Calculated properties

compound & symmetry & case & method & remark & result \\
\hline
InAlO3 & #160 & (0001) in-plane biaxial strain of +2.4%, no out-of-plane cell relaxation & DFT (PBE) & - & energy relative to the unstrained cell 14.90 meV/atom; mean in-plane stress, positive in tension 9.072 GPa \\
InGaN2 & #115 & uniaxial strain ∥ [001]: +1.2% & GFN1-xTB (tight binding) & - & energy relative to the unstrained cell 0.451 meV/atom; uniaxial stress, positive in tension 0.822 GPa \\
InTe & #225 & -2% biaxial strain parallel to (111) & DFT (PBEsol) & doubtful & energy relative to the unstrained cell 4.722 meV/atom \\
alpha-CuGaO2 & - & uniaxial strain ∥ [0001]: +3.6%, transverse dimensions constant & DFT (PBEsol) & - & energy relative to the unstrained cell 19.90 meV/atom; uniaxial stress, positive in tension 15.94 GPa \\